First-principles data

RPBE//rev-vdW-DF2 run on reaction Ir(EtCp)(CO)2(g) + 1/2 O3(g) → Ir(s) + cyclo[C(CHCH3)CHCHCHCH](g) + 2 CO(g) + 1/2 O2(g) + 1/2 H2O(g) (remark: this method missed its lab check, putting depositions too far uphill) finished: E_elec(products) − E_elec(reactants) = 0.37 eV, free energy of reaction, ΔGr, at 200 °C and a partial pressure of 1 bar for each gas = -1.62 eV, free energy of reaction, ΔGr, at 300 °C and a partial pressure of 1 bar for each gas = -2.00 eV, free energy of reaction, ΔGr, at 400 °C and a partial pressure of 1 bar for each gas = -2.37 eV
r²SCAN+rVV10//rev-vdW-DF2 run on reaction Ru(CO)5(g) + 2 [Al(CH3)2Cl]2(g) → RuAl2(s) + 2 Al(CH3)Cl2(g) + 5 CO(g) + 6 CH3(g) (remark: this method missed its lab check, putting depositions too far uphill) finished: E_elec(products) − E_elec(reactants) = 14.31 eV, free energy of reaction, ΔGr, at 200 °C and a partial pressure of 1 bar for each gas = 6.57 eV, free energy of reaction, ΔGr, at 300 °C and a partial pressure of 1 bar for each gas = 5.15 eV, free energy of reaction, ΔGr, at 400 °C and a partial pressure of 1 bar for each gas = 3.75 eV
r²SCAN+rVV10//rev-vdW-DF2 run on reaction Co(Me-amd)2(g) + Si2H6(g) → CoSi2(s) + HMe-amd(g) + CH3NCNCH3(g) + 1/2 C2H4(g) + 3 H2(g), HMe-amd: N,N'-dimethylacetamidine, Me-amd: N,N'-dimethylacetamidinate (remark: this method missed its lab check, putting depositions too far uphill) finished: E_elec(products) − E_elec(reactants) = -1.14 eV, free energy of reaction, ΔGr, at 200 °C and a partial pressure of 1 bar for each gas = -3.22 eV, free energy of reaction, ΔGr, at 300 °C and a partial pressure of 1 bar for each gas = -3.61 eV, free energy of reaction, ΔGr, at 400 °C and a partial pressure of 1 bar for each gas = -4.01 eV
r²SCAN+rVV10//rev-vdW-DF2 run on reaction MoO2I2(g) + 2 N2H4(g) → Mo(s) + 2 H2(g) + 2 N2(g) + 2 H2O(g) + 2 I(g) (remark: this method missed its lab check, putting depositions too far uphill) finished: E_elec(products) − E_elec(reactants) = 2.47 eV, free energy of reaction, ΔGr, at 200 °C and a partial pressure of 1 bar for each gas = -1.01 eV, free energy of reaction, ΔGr, at 300 °C and a partial pressure of 1 bar for each gas = -1.61 eV, free energy of reaction, ΔGr, at 400 °C and a partial pressure of 1 bar for each gas = -2.22 eV
rev-vdW-DF2 run on reaction Ni(acac)2(g) + AlI3(g) + 5/2 H2(g) → NiAl(s) + 2 CH3CCC(CH3)O(g) + 2 H2O(g) + 3 HI(g), acac: acetylacetonate (remark: this method missed its lab check, putting depositions too far uphill) finished: E_elec(products) − E_elec(reactants) = 5.18 eV, free energy of reaction, ΔGr, at 200 °C and a partial pressure of 1 bar for each gas = 2.59 eV, free energy of reaction, ΔGr, at 300 °C and a partial pressure of 1 bar for each gas = 2.07 eV, free energy of reaction, ΔGr, at 400 °C and a partial pressure of 1 bar for each gas = 1.56 eV
rev-vdW-DF2 run on Rh deposition reaction RhH(PF3)4 (g) + 1/8 (CH3)3CNH2 (g) → Rh (s) + 4 PF3 (g) + 1/2 CH4 (g) + 1/8 NH3 (g) (remark: this method missed its lab check, putting depositions too far uphill) finished: E_elec(products) − E_elec(reactants) = 1.56 eV, free energy of reaction, ΔGr, at 200 °C and a partial pressure of 1 bar for each gas = -1.23 eV, free energy of reaction, ΔGr, at 300 °C and a partial pressure of 1 bar for each gas = -1.77 eV, free energy of reaction, ΔGr, at 400 °C and a partial pressure of 1 bar for each gas = -2.29 eV
optB88-vdW//rev-vdW-DF2 run on reaction Ru(EtCp)(dmpd)(g) + 14 O2(g) → Ru(s) + 14 CO2(g) + 10 H2(g), dmpd: 2,4-dimethylpentadienyl (remark: this method missed its lab check, putting depositions too far uphill) finished: E_elec(products) − E_elec(reactants) = -54.66 eV, free energy of reaction, ΔGr, at 200 °C and a partial pressure of 1 bar for each gas = -60.99 eV, free energy of reaction, ΔGr, at 300 °C and a partial pressure of 1 bar for each gas = -62.01 eV, free energy of reaction, ΔGr, at 400 °C and a partial pressure of 1 bar for each gas = -63.06 eV
RPBE//rev-vdW-DF2 run on the reaction NbBr5(g) + 13/12 Si3H8(g) → NbSi2(s) + 5/4 SiBr4(g) + 13/3 H2(g) (remark: this method missed its lab check, putting depositions too far uphill) finished: E_elec(products) − E_elec(reactants) = -1.68 eV, free energy of reaction, ΔGr, at 200 °C and a partial pressure of 1 bar for each gas = -3.35 eV, free energy of reaction, ΔGr, at 300 °C and a partial pressure of 1 bar for each gas = -3.66 eV, free energy of reaction, ΔGr, at 400 °C and a partial pressure of 1 bar for each gas = -3.97 eV
rev-vdW-DF2 run on the reaction MoO2Br2(g) + 5 SiH4(g) → MoSi2(s) + SiBr2(g) + 2 SiO(g) + 10 H2(g) (remark: this method missed its lab check, putting depositions too far uphill) finished: E_elec(products) − E_elec(reactants) = 1.21 eV, free energy of reaction, ΔGr, at 200 °C and a partial pressure of 1 bar for each gas = -3.04 eV, free energy of reaction, ΔGr, at 300 °C and a partial pressure of 1 bar for each gas = -3.84 eV, free energy of reaction, ΔGr, at 400 °C and a partial pressure of 1 bar for each gas = -4.67 eV
rev-vdW-DF2 run on the reaction 2 Co(CH2CHCH2)(CO)3(g) + 9 AlH3(N(CH3)3)(g) → Co2Al9(s) + 9 N(CH3)3(g) + 2 CH3CHCH2(g) + 6 CO(g) + 25/2 H2(g) (remark: this method missed its lab check, putting depositions too far uphill) finished: E_elec(products) − E_elec(reactants) = 0.56 eV, free energy of reaction, ΔGr, at 200 °C and a partial pressure of 1 bar for each gas = -11.24 eV, free energy of reaction, ΔGr, at 300 °C and a partial pressure of 1 bar for each gas = -13.53 eV, free energy of reaction, ΔGr, at 400 °C and a partial pressure of 1 bar for each gas = -15.84 eV
RPBE//rev-vdW-DF2 run on the reaction 2 TaBr5(g) + 13/3 [Al(CH3)2Cl]2(g) → Ta2Al(s) + 13/3 Al(CH3)Cl2(g) + 10/3 AlBr3(g) + 13 CH3(g) (remark: this method missed its lab check, putting depositions too far uphill) finished: E_elec(products) − E_elec(reactants) = 23.51 eV, free energy of reaction, ΔGr, at 200 °C and a partial pressure of 1 bar for each gas = 11.78 eV, free energy of reaction, ΔGr, at 300 °C and a partial pressure of 1 bar for each gas = 9.66 eV, free energy of reaction, ΔGr, at 400 °C and a partial pressure of 1 bar for each gas = 7.56 eV
rev-vdW-DF2 run on reaction Rh(acac)(CO)2(g) + 1/2 [Al(N(CH3)2)3]2(g) → RhAl(s) + CH3CCC(CH3)O(g) + 1/2 HN(CH3)2(g) + 5/2 CH3NCH2(g) + 2 CO(g) + 1/2 H2(g) + H2O(g), acac: acetylacetonate (remark: this method missed its lab check, putting depositions too far uphill) finished: E_elec(products) − E_elec(reactants) = 5.78 eV, free energy of reaction, ΔGr, at 200 °C and a partial pressure of 1 bar for each gas = 0.55 eV, free energy of reaction, ΔGr, at 300 °C and a partial pressure of 1 bar for each gas = -0.43 eV, free energy of reaction, ΔGr, at 400 °C and a partial pressure of 1 bar for each gas = -1.40 eV
r²SCAN+rVV10//rev-vdW-DF2 run on reaction 13/2 Mo(s) + CH3CH(CH3)OH(g) → 3 Mo2C(s) + 1/2 MoO2(s) + 4 H2(g) (remark: not checked against measurements) finished: E_elec(products) − E_elec(reactants) = -0.98 eV, free energy of reaction, ΔGr, at 200 °C and a partial pressure of 1 bar for each gas = -3.34 eV, free energy of reaction, ΔGr, at 300 °C and a partial pressure of 1 bar for each gas = -3.64 eV, free energy of reaction, ΔGr, at 400 °C and a partial pressure of 1 bar for each gas = -3.96 eV
optB88-vdW//rev-vdW-DF2 run on reaction Ta((CH3)3CN)(N(CH3)2)3(g) + 6 Al(C2H5)3(g) → Al3Ta(s) + 3 Al(N(CH3)2)(C2H5)2(g) + (CH3)3CNH2(g) + 12 C2H4(g) + 5 H2(g) (remark: this method missed its lab check, putting depositions too far uphill) finished: E_elec(products) − E_elec(reactants) = 9.19 eV, free energy of reaction, ΔGr, at 200 °C and a partial pressure of 1 bar for each gas = -0.79 eV, free energy of reaction, ΔGr, at 300 °C and a partial pressure of 1 bar for each gas = -2.57 eV, free energy of reaction, ΔGr, at 400 °C and a partial pressure of 1 bar for each gas = -4.33 eV
optB88-vdW//rev-vdW-DF2 run on reaction 2 Al(CH3CH(CH2)CH3)3(g) + Ir(C2H4)2Cp(g) → IrAl(s) + AlCp(g) + 6 CH3C(CH2)CH3(g) + 2 C2H4(g) + 3 H2(g) (remark: this method missed its lab check, putting depositions too far uphill) finished: E_elec(products) − E_elec(reactants) = 3.02 eV, free energy of reaction, ΔGr, at 200 °C and a partial pressure of 1 bar for each gas = -4.35 eV, free energy of reaction, ΔGr, at 300 °C and a partial pressure of 1 bar for each gas = -5.67 eV, free energy of reaction, ΔGr, at 400 °C and a partial pressure of 1 bar for each gas = -7.00 eV
optB88-vdW//rev-vdW-DF2 run on reaction Ni(tmeda)Cl2(g) + 2 SiH2Cl2(g) → NiSi(s) + tmeda(g) + SiCl2(g) + 4 HCl(g), tmeda: tetramethylethylenediamine (remark: this method missed its lab check, putting depositions too far uphill) finished: E_elec(products) − E_elec(reactants) = 2.84 eV, free energy of reaction, ΔGr, at 200 °C and a partial pressure of 1 bar for each gas = 0.53 eV, free energy of reaction, ΔGr, at 300 °C and a partial pressure of 1 bar for each gas = 0.09 eV, free energy of reaction, ΔGr, at 400 °C and a partial pressure of 1 bar for each gas = -0.34 eV
r²SCAN+rVV10//rev-vdW-DF2 run on the reaction Ir(acac)(CO)2(g) + 6 Al(CH3)2Cl(g) → IrAl3(s) + AlH2(acac)(g) + 2 AlCl3(g) + 6 C2H2(g) + 2 CO(g) + 11 H2(g), acac: acetylacetonate (remark: this method missed its lab check, putting depositions too far uphill) finished: E_elec(products) − E_elec(reactants) = 19.04 eV, free energy of reaction, ΔGr, at 200 °C and a partial pressure of 1 bar for each gas = 8.58 eV, free energy of reaction, ΔGr, at 300 °C and a partial pressure of 1 bar for each gas = 6.91 eV, free energy of reaction, ΔGr, at 400 °C and a partial pressure of 1 bar for each gas = 5.21 eV
optB88-vdW//rev-vdW-DF2 run on the reaction Ti(N(CH3)2)2Cl2(g) + 6 SiH3Cl(g) → TiSi2(s) + 2 CH3NCH2(g) + 4 SiCl2(g) + 10 H2(g) (remark: this method missed its lab check, putting depositions too far uphill) finished: E_elec(products) − E_elec(reactants) = 8.38 eV, free energy of reaction, ΔGr, at 200 °C and a partial pressure of 1 bar for each gas = 2.24 eV, free energy of reaction, ΔGr, at 300 °C and a partial pressure of 1 bar for each gas = 1.13 eV, free energy of reaction, ΔGr, at 400 °C and a partial pressure of 1 bar for each gas = 0.02 eV
optB88-vdW//rev-vdW-DF2 run on reaction 3 Ir(Me-amd)(CO)2(g) + 5 SiH3N(CH3)2(g) → Ir3Si5(s) + 3 CH3CHNCH3(g) + 5 CH3NCH2(g) + 3 HCN(g) + 6 CO(g) + 23/2 H2(g), Me-amd: N,N'-dimethylacetamidinate (remark: this method missed its lab check, putting depositions too far uphill) finished: E_elec(products) − E_elec(reactants) = 11.28 eV, free energy of reaction, ΔGr, at 200 °C and a partial pressure of 1 bar for each gas = -3.63 eV, free energy of reaction, ΔGr, at 300 °C and a partial pressure of 1 bar for each gas = -6.25 eV, free energy of reaction, ΔGr, at 400 °C and a partial pressure of 1 bar for each gas = -8.89 eV
optB88-vdW//rev-vdW-DF2 run on the reaction 3 Al(CH3CH(CH2)CH3)3(g) + Sc(N(CH3)2)3(g) → Al3Sc(s) + 9/2 CH3CH(CH3)CH3(g) + 9/2 CH3C(CH2)CH3(g) + 3 CH3NCH2(g) + 3/2 H2(g) (remark: this method missed its lab check, putting depositions too far uphill) finished: E_elec(products) − E_elec(reactants) = 3.19 eV, free energy of reaction, ΔGr, at 200 °C and a partial pressure of 1 bar for each gas = -4.07 eV, free energy of reaction, ΔGr, at 300 °C and a partial pressure of 1 bar for each gas = -5.43 eV, free energy of reaction, ΔGr, at 400 °C and a partial pressure of 1 bar for each gas = -6.78 eV
optB88-vdW//rev-vdW-DF2 run on reaction 7 Al(CH3CH(CH2)CH3)3(g) + TiF4(g) → Al3Ti(s) + 4 Al(CH3CH(CH2)CH3)2F(g) + 13 CH3C(CH2)CH3(g) + 13/2 H2(g) (remark: this method missed its lab check, putting depositions too far uphill) finished: E_elec(products) − E_elec(reactants) = 7.97 eV, free energy of reaction, ΔGr, at 200 °C and a partial pressure of 1 bar for each gas = -4.97 eV, free energy of reaction, ΔGr, at 300 °C and a partial pressure of 1 bar for each gas = -7.28 eV, free energy of reaction, ΔGr, at 400 °C and a partial pressure of 1 bar for each gas = -9.59 eV